Simulation summary

| Crystal | Symmetry | System | Theory | Remark | Result |
|---|---|---|---|---|---|
| orthorhombic ZrGe (zirconium monogermanide) | Cmcm, no. 63 | - | r²SCAN | - | mass per unit volume 7.25 g/cm3; energy relative to the most stable decomposition products 12 meV per atom; cohesive energy 5.65 eV atom⁻¹; DOS(EF) 0.29 per eV per atom |
| tetragonal Ca₃Ga₂O₆ | I4/mmm, no. 139 | (101) surface | DD-RSH-CAM, as a correction to r2SCAN | - | electron affinity χ calculated with DD-RSH-CAM 1.88 eV; ionisation potential of the most stable crystal face calculated with DD-RSH-CAM 6.67 eV |
| Zn3TeSe2 | Cc | P on Se's site | the study of a defect (r2SCAN+rVV10, against HSE06's band edges) | - | E_f(defect) at EF = (EV + EC)/2 for the most favorable chemical potentials 0.10 eV; E_form (lowest-energy defect site, midgap EF, growth conditions favouring the defect) 0.10 eV |
| orthorhombic Sc₂Mn₃Co | Cmcm, no. 63 | (110) surface | r²SCAN | - | surface energy σ 1.60 J m-2 |
| tetragonal ordered ZnSe₀.₂S₀.₈ | I4̄m2, no. 119 | - | HSE06 | - | calculated E_gap 3.11 eV |
| monoclinic Bi₂In₄S₉ | P2₁/m, no. 11 | - | HSE06 | - | Nv*K* for holes (HSE06) 2.3; smallest eigenvalue of the HSE06 hole effective mass tensor 1.21 m₀; HSE06-calculated hole mass mh along the highest-mass direction 5.85 m₀; smallest HSE06-calculated vertical energy distance from the hole band to the next band near the VB edge 0.02 eV; assured valence-band Fermi surface complexity factor Nv*K* from HSE06 2.3; assured hole DOS mass mdh calculated with the HSE06 hybrid functional 3.00 m₀ |
| orthorhombic NaGaO₂ (sodium metagallate) | Pna2₁, no. 33 | - | r2SCAN, averaged at 300 K, over all directions | - | ⟨mh*⟩ 3.53 m₀ |
| tetragonal ZrGeSb | P4/nmm, no. 129 | (001) surface | the study of adsorption in HSE06 (starting from r2SCAN's structures) | - | energy of hydrogen adsorption with the Heyd–Scuseria–Ernzerhof (HSE06) functional -0.20 eV; energy of adsorption of OH from the Heyd–Scuseria–Ernzerhof (HSE06) functional 0.216 eV; HSE06 adsorption energy of H relative to that of OH -0.41 eV |
| chalcopyrite cadmium silicon diarsenide | - | (101) surface | r²SCAN | - | surface energy σ 0.80 J m-2 |
| hexagonal Fe₃GaSi₂ | P6/mmm, no. 191 | (303̄1) surface | r²SCAN | - | work function Φ 4.55 eV |
| tetragonal Nd₄GeSe₃ | I4/mmm, no. 139 | (100) surface | RPBE | - | DFT-RPBE adsorption energy Ead of molecularly adsorbed N₂ -0.19 eV |
| tetragonal Y₃MgZn₄ | P4/mmm, no. 123 | (110) surface | r²SCAN | on (110), with the saddle 0.77 eV below the gas | kinetic barrier to dissociative adsorption of H₂O gas with the r2SCAN meta-GGA 0.00 eV |
| triclinic Lu₁₇Al₆VO₃₆ | P1, no. 1 | - | r²SCAN | - | elastic shear modulus 80 GPa; Young's modulus of elasticity 209 GPa |
| tetragonal FeGa₄Al | I4/mcm, no. 140 | - | r²SCAN | - | net magnetization 0.28 μB/atom |
| Sr4CdO5 | R-3m | - | HSE06 | - | calculated min. direct gap 3.88 eV |
| GaSiO3 | P-31m | temperature: 1000, phases: crystal | r2SCAN+rVV10 | - | AIMD crystal volume at 1000 K 11.55 Å3/atom |
| monoclinic Cu₂ZnSiSeS₃ | Pc, no. 7 | - | derived from HSE06, and from the study of doping limits (r2SCAN+rVV10, against HSE06's band edges) | - | width of the Fermi-level window between the doping limits 0.72 eV |
| tetragonal ZrTaSi | I4/mmm, no. 139 | - | PBEsol | - | cell volume per atom 17.7 Å3/atom |
| Ag2PbSe2 | P-3m1 | - | HSE06 | - | calculated E_gap 0.96 eV |
| monoclinic Sr₃Ga₂O₆ | P2₁, no. 4 | - | r2SCAN+rVV10 | - | energy of the next band above the CBM at the same k-point, relative to the CBM 1.87 eV; minimum energy spacing between the highest and second-highest valence bands near the band edge 0.00 eV; hole effective mass in the lightest direction 7.97 m₀; energy separation between the VBM and the opposite-spin valence band edge 0.00 eV; VB1–VB2 splitting at the VBM 0.12 eV |
| AuCu3-type NdPt₃ | - | compare: structure | PBEsol against the same structure relaxed again | - | ΔE (PBEsol) with respect to the trial's reported lower-lying structure 70 meV per atom |
| orthorhombic SrTeO₄ (strontium tellurate) | Pbcn, no. 60 | - | PBE0 | - | calculated E_gap 5.19 eV |
| orthorhombic Zr₃GaC | Cmcm, no. 63 | (011) surface | r²SCAN | - | surface energy σ 1.85 J m-2 |
| Na3VO4 | Pmn21 | - | r2SCAN+rVV10 | - | net magnetization 0.00 μB/atom |